With EAM (force field), we obtain for TaW₄Mo₅(101) surface [P4/mmm] (9.3 Å thick film) a γ_surf of 2.74 J m⁻². Calculations on Pt_{Ir} (site 1 of 3) in La₂Ir₄RhGe₃ [C222] (1 of 12 replaced) with r2SCAN yield a lattice constant a of 5.992 angstrom, a lattice parameter b of 5.991 angstrom, a unit cell dimension c of 10.43 angstrom, a ⟨d_NN⟩ (dopant site, 4-fold coordination) of 2.560 angstrom and a per-atom volume change ΔV/V_0 of 0.250 %. With HISS, we obtain for NbMo(111) surface [Fd-3m] (11.1 Å thick film) a calculated E_g of 0.00 eV. With PBEsol, we obtain for Ta₄AuSiC₂ [P-6m2] an electronic density of states near the Fermi level (within about 0.4 eV) of 0.435 states/eV per atom. Calculations on the (101) surface of YAg8 [I4/mmm] (7.6 Å film) with HSE06 yield a WF of 3.86 eV. With TASK, we obtain for a sheet of W2S3Te [P2/m] (1 layer) (remark: doubtful) an electron affinity of 2.88 eV. With PBEsol, we obtain for FrLiHgSe₂ [I-4m2] a bulk modulus B of 25 GPa. With r2SCAN, we obtain for the (010) surface of La3Ni2Ge2 [Immm] (8.6 Å film) a WF of 2.67 eV. Calculations on Li substituting for Pt in a sheet of PtTeSe4 (25% Li) with vdW-DF3-opt2 (remark: doubtful) yield a WF of 5.58 eV. Calculations on BaSn₂Te₃(11-20) surface [P-3m1] (9.2 Å thick film) with HSE06 yield an E_vac − E_VBM of 4.26 eV. Calculations on As substituting for S (site 1 of 3) in La3CrAlS7 [P63] (1 in 14) with PBEsol+DMFT yield a largest long-lived d-shell local moment in the paramagnetic state of 3.712 Bohr magnetons and an instantaneous d-shell moment (maximum over sites) of 3.860 Bohr magnetons. With HSE06, we obtain for VGe₂(11-20) surface [P6₂22] (4.0 Å thick film) a calculated E_g of 0.00 eV. Calculations on MoGeO₄(110) surface [I4₁md] (4.5 Å thick film) with LDA yield an E_vac − E_VBM of 7.08 eV. With PET-OMat-S (machine-learned potential), we obtain for Sr₆InAl [I4/mmm] a volume per atom of 43.7 Å³/atom. Calculations on Mg₃PdAu [Cmcm] with LDA yield an electronic density of states near the Fermi level (within about 0.2 eV) of 0.297 states/eV per atom. Calculations on Y₂ScWHf₃N₈ [C2/m] with MACE-MPA-0 (machine-learned potential) yield a formation enthalpy of -1.56 eV/atom. With PBEsol, we obtain for Mg₃Gd₂Ni₂ [Cmmm] a formation enthalpy of -0.26 eV/atom. Calculations on a slab cut parallel to the (0001) plane of MoRu₂ (thickness ≈ 13 Å, Co substituted for the outermost Ru) with LDA yield a net magnetization of 0.12 μB per atom. With r2SCAN, we obtain for Mn2Pd3Cu [P4/mmm] (remark: not the ground state) a volume per atom of 14.4 Å³/atom. Calculations on I_{Yb}⁰ in YbBi₂O₄I [P4/mmm] (32-atom host supercell, chemical potentials taken from the elemental phases) with SevenNet-l3i5 (machine-learned potential) yield a defect formation enthalpy ΔH_f of 4.43 eV. Calculations on a neutral Nb-on-Ru antisite (13-fold site) in NbRu3Si2 [P4/mmm] (24-atom cell) with HSE06 yield an electronic density of states near the Fermi level (within about 0.4 eV) of 0.343 states/eV per atom. With SCAN, we obtain for BeGaSiN₃ [Cc] (remark: doubtful: it includes the strain energy of another functional's geometry) a formation enthalpy of -1.06 eV/atom. Calculations on scheelite-type CsTcO₄(100) surface [I4₁/a] (9.0 Å thick film) with AM05 yield an E_vac − E_VBM of 6.83 eV. With PBEsol, we obtain for Sn₂MnTe₄(100) surface [C2/m] (6.8 Å thick film) a mean NN distance of 2.804 angstrom, a film thickness (nucleus to nucleus) of 5.524 angstrom and a minimum distance between any two atoms of 2.694 angstrom. Calculations on La₄YSn₃(101) surface [I4/mcm] (11.1 Å thick film) with PET-OMAD-S (machine-learned potential) yield a γ_surf of 0.71 J m⁻². With HSE06, we obtain for Hᵢ⁰ in Sc₅Sn₂Sb [I4/mcm] (32-site supercell) an electronic density of states near the Fermi level (within about 0.4 eV) of 0.812 states/eV per atom. Calculations on layered LiRhO₂(11-20) surface (7.6 Å thick film) with r2SCAN yield a WF of 4.32 eV. Calculations on Ta₃W₂Mo(010) surface [Cmmm] (13.6 Å thick film) with r2SCAN yield a γ_surf of 2.99 J m⁻². Calculations on Brᵢ⁰ in Cs₃RbBr₄ [I4/mmm] (32-atom host supercell, chemical potentials taken from the elemental phases) with LDA (remark: doubtful: it includes the strain energy of another functional's geometry) yield a defect formation enthalpy ΔH_f of 0.16 eV. With HSE06, we obtain for Y₃ScC₂Se₂(11-20) surface [P3m1] (5.5 Å thick film) an E_vac − E_VBM of 3.96 eV. With LDA, we obtain for a two-dimensional (2D) nanosheet of At₂Br [C2] (thickness 1 layer) a CBM effective mass of 2.13 m_0. With LDA, we obtain for Co₃NiSiGe [Pmn2₁] an electronic density of states near the Fermi level (within about 0.4 eV) of 0.971 states/eV per atom, a spin polarisation in the vicinity of the Fermi level of -14.83 % and a highest spin magnetic moment among all atomic sites of 0.398 Bohr magnetons.